Crystal, Symmetry, System, Functional, Remark, Paramagnet's Seebeck coefficient at 600 K by DMFT [μV/K]
Ga8Fe17V7, No. 107, "double counting: fixed, bands: pbesol, kelvin: 600", "PBEsol+DMFT at 600 K with a fixed double counting, paramagnetic, with an assumed rate for phonons", sensitive to the assumed scattering, -19